First-principles data

compound  symmetry  functional  formation energy [eV/atom]
InGaSb2  P4/mmm  PBEsol  0.05